With DD-PBE0 on HSE06 geometries, we obtain for a H_i-Zr_Hf pair in m-HfO2 (charge 0, spin 1/2, about C1 symmetry, nucleus: Hf with 7 O at 2.06 to 2.25 Å, 3.23 Å from the atom with the most spin) (remark: hardly checked against measurements for such a metal; this charge is never the stable one; the isotropic part lacks core polarization) an A_iso(¹⁷⁷Hf) of -11.2 MHz and an axial part (A∥ − A_iso)/2 of the ¹⁷⁷Hf hyperfine tensor of 3.23 MHz.